We ran r2SCAN on Ba3Ag2Ga4 [No. 12] and found that its shortest Ga–Ga distance is 2.47 angstrom, its Ag–Ga nearest-neighbor distance is 2.67 angstrom and its Ba–Ag nearest-neighbor distance is 3.51 angstrom.
When YAlS3 [No. 40] is calculated with r2SCAN+rVV10, the Al–S nearest-neighbor distance is 2.21 angstrom and the Y–S nearest-neighbor distance is 2.66 angstrom.
We ran r2SCAN on Ba2LaRhO6 [Fm-3m] and found that its Rh–O nearest-neighbor distance is 1.95 angstrom, its La–O nearest-neighbor distance is 2.33 angstrom and its Ba–O nearest-neighbor distance is 3.03 angstrom.
When CaPd7 [Fm-3m] is calculated with r2SCAN, the Ca–Pd nearest-neighbor distance is 2.82 angstrom and the shortest Pd–Pd distance is 2.82 angstrom.
We ran r2SCAN+rVV10 on CaY3Bi4 [No. 13] and found that its Y–Bi nearest-neighbor distance is 3.12 angstrom and its Ca–Bi nearest-neighbor distance is 3.19 angstrom.
We ran r2SCAN on Co2Rh [No. 8] and found that its shortest Co–Co distance is 2.48 angstrom and its Co–Rh nearest-neighbor distance is 2.51 angstrom.
When Fe4Rh15Ir [No. 123] is calculated with r2SCAN, the Fe–Rh nearest-neighbor distance is 2.64 angstrom, the shortest Rh–Rh distance is 2.67 angstrom and the Rh–Ir nearest-neighbor distance is 2.68 angstrom.
When CaGaAlS4 [No. 63] is calculated with r2SCAN, the Al–S nearest-neighbor distance is 2.25 angstrom, the Ga–S nearest-neighbor distance is 2.27 angstrom and the Ca–S nearest-neighbor distance is 2.81 angstrom.
We ran r2SCAN on Ba2Rh3Ir2B4 [No. 69] and found that its Ir–B nearest-neighbor distance is 2.15 angstrom, its Rh–B nearest-neighbor distance is 2.19 angstrom and its Ba–B nearest-neighbor distance is 3.13 angstrom.
When SrZn2Sb2 [No. 38] is calculated with r2SCAN+rVV10, the Zn–Sb nearest-neighbor distance is 2.67 angstrom and the Sr–Sb nearest-neighbor distance is 3.35 angstrom.
When Ni4GaP [Pmc21] is calculated with r2SCAN, the Ni–P nearest-neighbor distance is 2.12 angstrom and the Ni–Ga nearest-neighbor distance is 2.31 angstrom.
We ran r2SCAN+rVV10 on C4H5ClN2O4 [No. 14] and found that its H–N nearest-neighbor distance is 1.03 angstrom, its C–H nearest-neighbor distance is 1.08 angstrom, its shortest N–N distance is 1.32 angstrom and its O–Cl nearest-neighbor distance is 1.45 angstrom.
When HoAuGe [P63mc] is calculated with r2SCAN, the Au–Ge nearest-neighbor distance is 2.62 angstrom and the Ho–Ge nearest-neighbor distance is 2.96 angstrom.
When SrAl2O(BO3)2 [No. 155] is calculated with r2SCAN, the B–O nearest-neighbor distance is 1.37 angstrom, the Al–O nearest-neighbor distance is 1.68 angstrom and the Sr–O nearest-neighbor distance is 2.55 angstrom.
We ran r2SCAN+rVV10 on C15H8OCl4 [No. 1] and found that its C–H nearest-neighbor distance is 1.08 angstrom, its C–O nearest-neighbor distance is 1.23 angstrom, its shortest C–C distance is 1.35 angstrom and its C–Cl nearest-neighbor distance is 1.72 angstrom.
When ordered SrZn2Ge0.5Si1.5 [No. 115] is calculated with r2SCAN, the Zn–Si nearest-neighbor distance is 2.44 angstrom, the Zn–Ge nearest-neighbor distance is 2.57 angstrom and the Sr–Si nearest-neighbor distance is 3.27 angstrom.
We ran r2SCAN+rVV10 on Cs5AuBr4 [No. 139] and found that its Cs–Au nearest-neighbor distance is 3.59 angstrom and its Cs–Br nearest-neighbor distance is 3.59 angstrom.
When Sr3CaPa2P6 [C2/m] is calculated with r2SCAN+rVV10, the Pa–P nearest-neighbor distance is 2.77 angstrom, the Ca–P nearest-neighbor distance is 2.95 angstrom and the Sr–P nearest-neighbor distance is 3.00 angstrom.
When Ba2TaVS6 [No. 12] is calculated with r2SCAN, the V–S nearest-neighbor distance is 2.40 angstrom, the Ta–S nearest-neighbor distance is 2.42 angstrom and the Ba–S nearest-neighbor distance is 3.15 angstrom.
When La4BiSe3 [No. 139] is calculated with r2SCAN+rVV10, the La–Se nearest-neighbor distance is 3.01 angstrom and the La–Bi nearest-neighbor distance is 3.12 angstrom.
When C6H5N3 [No. 11] is calculated with r2SCAN+rVV10, the H–N nearest-neighbor distance is 1.02 angstrom, the C–H nearest-neighbor distance is 1.07 angstrom, the shortest C–C distance is 1.21 angstrom and the C–N nearest-neighbor distance is 1.32 angstrom.
We ran r2SCAN on ZrAsTe [No. 71] and found that its shortest As–As distance is 2.47 angstrom, its Zr–As nearest-neighbor distance is 2.81 angstrom and its Zr–Te nearest-neighbor distance is 2.97 angstrom.
When Ca2MgAg [Amm2] is calculated with r2SCAN, the Mg–Ag nearest-neighbor distance is 2.81 angstrom, the Ca–Ag nearest-neighbor distance is 3.30 angstrom and the Ca–Mg nearest-neighbor distance is 3.31 angstrom.
When MnBC5O5Cl2 [No. 43] is calculated with r2SCAN+U+rVV10, the C–O nearest-neighbor distance is 1.14 angstrom, the B–Cl nearest-neighbor distance is 1.78 angstrom and the Mn–C nearest-neighbor distance is 1.84 angstrom.
We ran r2SCAN on La3Ag4Au2 [No. 12] and found that its shortest Ag–Ag distance is 2.72 angstrom, its Ag–Au nearest-neighbor distance is 2.77 angstrom and its La–Au nearest-neighbor distance is 3.28 angstrom.
We ran r2SCAN on CePtGe2 [No. 71] and found that its shortest Ge–Ge distance is 2.44 angstrom, its Pt–Ge nearest-neighbor distance is 2.51 angstrom and its Ce–Ge nearest-neighbor distance is 3.06 angstrom.
When CaYRh2 [No. 123] is calculated with r2SCAN, the Ca–Rh nearest-neighbor distance is 2.94 angstrom and the Y–Rh nearest-neighbor distance is 2.94 angstrom.
When Sc4Mn2Ga3C3 [No. 15] is calculated with r2SCAN, the Mn–C nearest-neighbor distance is 2.04 angstrom, the Sc–C nearest-neighbor distance is 2.23 angstrom and the shortest Ga–Ga distance is 2.59 angstrom.
We ran r2SCAN+rVV10 on Cs2RbInAs2 [No. 72] and found that its In–As nearest-neighbor distance is 2.74 angstrom, its Rb–As nearest-neighbor distance is 3.42 angstrom and its Cs–As nearest-neighbor distance is 3.59 angstrom.
We ran r2SCAN on Ni4CoPdSe8 [F-43m] and found that its Co–Se nearest-neighbor distance is 2.34 angstrom, its Ni–Se nearest-neighbor distance is 2.39 angstrom and its Pd–Se nearest-neighbor distance is 2.43 angstrom.
We ran r2SCAN+rVV10 on Cs3ErSc2Te6 [No. 12] and found that its Sc–Te nearest-neighbor distance is 2.97 angstrom, its Er–Te nearest-neighbor distance is 3.05 angstrom and its Cs–Te nearest-neighbor distance is 3.71 angstrom.
We ran r2SCAN+rVV10 on Cs2CuI2Br4 [No. 139] and found that its Cu–Br nearest-neighbor distance is 2.42 angstrom, its shortest I–I distance is 2.75 angstrom and its Cs–Br nearest-neighbor distance is 3.77 angstrom.